We ran Stillinger-Weber (force field) on ordered Cd0.2Hg0.8Se0.8Te0.2 (space group Imm2) and found that its volume is 29 Å³/atom.
When Nb2Co (space group I4/mcm) is calculated with DFT-HSE06, the volume is 15 Å³/atom.